Calculated properties

Q: What does r²SCAN give for tetragonal (P42/nmc) ZrO2 with Sc on 3.12% of the cation sites and H on 1.56% of the anion sites (stress-free, one quasi-random Zr31ScO63H cell) (remark: not checked against measurements)?
A: The average high-frequency dielectric constant ε_∞ is 5.08.

Q: What does r²SCAN give for cation-codoped polar orthorhombic ZrO2 containing Ca (6.25% of cation sites) and Nb (12.5% of cation sites) (zero pressure, one Zr26Nb4Ca2O64 SQS) (remark: not checked against measurements)?
A: The average high-frequency dielectric constant ε_∞ is 5.12.